Calculated properties

According to r²SCAN, tetragonal Pt9HfY2 in P4/mmm has a Drude plasma frequency of 4.01 eV, a Fermi velocity vF (rms) of 4.42 ×10⁵ m/s, a ρ0λ product of 16.0 ×10⁻¹⁶ Ω m², a minimum unscreened plasma frequency of 3.88 eV, a maximum plasma energy ħω_p of 4.07 eV and a ρ × λ (best axis) of 15.0 ×10⁻¹⁶ Ω m².
At the r2SCAN+U+rVV10 level, monoclinic Cu2TlK2Cl6 in C2/m shows a Drude plasma frequency of 0.83 eV, a Fermi velocity vF (rms) of 1.17 ×10⁵ m/s, a ρ0λ product of 88.9 ×10⁻¹⁶ Ω m², a minimum unscreened plasma frequency of 0.26 eV, a maximum plasma energy ħω_p of 1.34 eV and a ρ × λ (best axis) of 35.2 ×10⁻¹⁶ Ω m².
According to r²SCAN, tetragonal SnZrRu2 in P4/mmm has a Drude plasma frequency of 1.22 eV, a Fermi velocity vF (rms) of 2.95 ×10⁵ m/s, a ρ0λ product of 127 ×10⁻¹⁶ Ω m², a minimum unscreened plasma frequency of 1.04 eV, a maximum plasma energy ħω_p of 1.52 eV and a ρ × λ (best axis) of 64.1 ×10⁻¹⁶ Ω m².
According to r²SCAN, trigonal Au2Ca3As in P-3m1 has a Drude plasma frequency of 3.80 eV, a Fermi velocity vF (rms) of 5.81 ×10⁵ m/s, a ρ0λ product of 21.7 ×10⁻¹⁶ Ω m², a minimum unscreened plasma frequency of 3.65 eV, a maximum plasma energy ħω_p of 3.87 eV and a ρ × λ (best axis) of 21.0 ×10⁻¹⁶ Ω m².
At the r²SCAN level, CaYGa4 in P6/mmm shows a Drude plasma frequency of 3.57 eV, a Fermi velocity vF (rms) of 6.66 ×10⁵ m/s, a ρ0λ product of 27.0 ×10⁻¹⁶ Ω m², a minimum unscreened plasma frequency of 2.20 eV, a maximum plasma energy ħω_p of 4.08 eV and a ρ × λ (best axis) of 21.0 ×10⁻¹⁶ Ω m².
At the r²SCAN level, tetragonal RhSc8 in I4/mmm shows a Drude plasma frequency of 2.27 eV, a Fermi velocity vF (rms) of 2.16 ×10⁵ m/s, a ρ0λ product of 22.7 ×10⁻¹⁶ Ω m², a minimum unscreened plasma frequency of 2.01 eV, a maximum plasma energy ħω_p of 2.73 eV and a ρ × λ (best axis) of 16.4 ×10⁻¹⁶ Ω m².
According to r²SCAN, tetragonal Rh3FeMn2 in P4/mmm has a Drude plasma frequency of 4.38 eV, a Fermi velocity vF (rms) of 3.91 ×10⁵ m/s, a ρ0λ product of 12.9 ×10⁻¹⁶ Ω m², a minimum unscreened plasma frequency of 4.16 eV, a maximum plasma energy ħω_p of 4.49 eV and a ρ × λ (best axis) of 12.2 ×10⁻¹⁶ Ω m².
At the r²SCAN level, tetragonal Ru2WP in P4/mmm shows a Drude plasma frequency of 5.83 eV, a Fermi velocity vF (rms) of 6.65 ×10⁵ m/s, a ρ0λ product of 10.3 ×10⁻¹⁶ Ω m², a minimum unscreened plasma frequency of 5.60 eV, a maximum plasma energy ħω_p of 5.94 eV and a ρ × λ (best axis) of 9.79 ×10⁻¹⁶ Ω m².
According to r²SCAN, tetragonal ZnCuNb in I4mm has a Drude plasma frequency of 5.79 eV, a Fermi velocity vF (rms) of 6.14 ×10⁵ m/s, a ρ0λ product of 9.47 ×10⁻¹⁶ Ω m², a minimum unscreened plasma frequency of 4.49 eV, a maximum plasma energy ħω_p of 6.35 eV and a ρ × λ (best axis) of 7.74 ×10⁻¹⁶ Ω m².
At the r²SCAN level, rhombohedral Zn5Mg12Ba2 in R-3m shows a Drude plasma frequency of 3.56 eV, a Fermi velocity vF (rms) of 4.74 ×10⁵ m/s, a ρ0λ product of 20.2 ×10⁻¹⁶ Ω m², a minimum unscreened plasma frequency of 3.33 eV, a maximum plasma energy ħω_p of 3.99 eV and a ρ × λ (best axis) of 16.7 ×10⁻¹⁶ Ω m².
At the r²SCAN level, tetragonal Rh2ScCa in P4/mmm shows a Drude plasma frequency of 5.82 eV, a Fermi velocity vF (rms) of 8.33 ×10⁵ m/s, a ρ0λ product of 12.5 ×10⁻¹⁶ Ω m², a minimum unscreened plasma frequency of 5.57 eV, a maximum plasma energy ħω_p of 5.95 eV and a ρ × λ (best axis) of 11.8 ×10⁻¹⁶ Ω m².
According to r2SCAN+U+rVV10, rhombohedral Mn3CuO8 in R-3m has a Drude plasma frequency of 1.02 eV, a Fermi velocity vF (rms) of 1.68 ×10⁵ m/s, a ρ0λ product of 84.7 ×10⁻¹⁶ Ω m², a minimum unscreened plasma frequency of 0.76 eV, a maximum plasma energy ħω_p of 1.12 eV and a ρ × λ (best axis) of 70.6 ×10⁻¹⁶ Ω m².
According to r²SCAN, orthorhombic Ga2Cu3Ti3 in Pmmm has a Drude plasma frequency of 3.74 eV, a Fermi velocity vF (rms) of 3.96 ×10⁵ m/s, a ρ0λ product of 14.7 ×10⁻¹⁶ Ω m², a minimum unscreened plasma frequency of 3.38 eV, a maximum plasma energy ħω_p of 4.11 eV and a ρ × λ (best axis) of 13.0 ×10⁻¹⁶ Ω m².
At the r²SCAN level, tetragonal Ga2Pt2Y in P4/nmm shows a Drude plasma frequency of 4.22 eV, a Fermi velocity vF (rms) of 4.86 ×10⁵ m/s, a ρ0λ product of 15.3 ×10⁻¹⁶ Ω m², a minimum unscreened plasma frequency of 2.58 eV, a maximum plasma energy ħω_p of 4.83 eV and a ρ × λ (best axis) of 11.8 ×10⁻¹⁶ Ω m².
At the r²SCAN level, monoclinic Al3Co2La3 in C2/m shows a Drude plasma frequency of 2.38 eV, a Fermi velocity vF (rms) of 3.16 ×10⁵ m/s, a ρ0λ product of 28.7 ×10⁻¹⁶ Ω m², a minimum unscreened plasma frequency of 1.86 eV, a maximum plasma energy ħω_p of 2.70 eV and a ρ × λ (best axis) of 22.3 ×10⁻¹⁶ Ω m².
According to r²SCAN, trigonal NbTiP2 in P-3m1 has a Drude plasma frequency of 2.88 eV, a Fermi velocity vF (rms) of 2.84 ×10⁵ m/s, a ρ0λ product of 19.1 ×10⁻¹⁶ Ω m², a minimum unscreened plasma frequency of 2.17 eV, a maximum plasma energy ħω_p of 3.18 eV and a ρ × λ (best axis) of 16.0 ×10⁻¹⁶ Ω m².